Simulation summary

MnCoZrSi2 [I-4m2, #119] was studied in hybrid DFT (HSE06) (remark: doubtful: it includes the strain energy of another functional's geometry), where its E_f equals -0.52 eV atom⁻¹.

Within DFT (r2SCAN), Ta2Co2GeSi [Pmc21, #26] is found to have an E_f of -0.53 eV atom⁻¹.

Mn2HgS2Te [I-4m2, #119] was studied in DFT (r2SCAN) (remark: not the ground state), where its E_f equals -0.59 eV atom⁻¹.

Within SevenNet-l3i5 (machine-learned potential), In3B5N5As3 [P3m1, #156] (remark: doubtful: it includes the strain energy of another functional's geometry) is found to have an E_f of 0.41 eV atom⁻¹.

HfSnS3Te [P3m1, #156] was studied in rev-vdW-DF2, where its E_f equals -0.95 eV atom⁻¹.

CaAgBi2 [P4/nmm] was studied in SOGGA, where its E_f equals -0.43 eV atom⁻¹.

Within DFT (r2SCAN), HgS [P63/mmc, #194] is found to have an E_f of -0.11 eV atom⁻¹. In experiments on HgS (cinnabar (red), P3121), the formation enthalpy is -13.9 kcal/mol.

Within DFT-PBEsol, PtCo2Ni2Al5 [R3m, #160] is found to have an E_f of -0.68 eV atom⁻¹.

Within SCAN, Cs3Cu2I [P4/mmm] (remark: doubtful: it includes the strain energy of another functional's geometry) is found to have an E_f of -0.31 eV atom⁻¹.

Within RPA@PBEsol, TaAl [Pm-3m] (remark: doubtful: it includes the strain energy of another functional's geometry) is found to have an E_f of 0.09 eV atom⁻¹. Experimentally, TaAl (phase not stated) has a formation enthalpy of -19.2 kcal/mol (298 K).

IrCu11 [P-62m, #189] was studied in BEEF-vdW, where its E_f equals 0.04 eV atom⁻¹.

Hf3NiRh2 [P4/mmm, #123] was studied in AM05 (remark: doubtful: it includes the strain energy of another functional's geometry), where its E_f equals -0.69 eV atom⁻¹.

Within MACE-MPA-0 (machine-learned potential), CsCrTe2 [R3m, #160] is found to have an E_f of -0.54 eV atom⁻¹.

Within PET-OMat-S (machine-learned potential), Hf2TiGe2 [P4/mbm, #127] is found to have an E_f of -0.69 eV atom⁻¹.

Mo3VS8 [Imm2, #44] was studied in rev-vdW-DF2, where its E_f equals -1.03 eV atom⁻¹.

In2Al6As7Sb [P3m1, #156] was studied in DFT-PBEsol, where its E_f equals -0.30 eV atom⁻¹.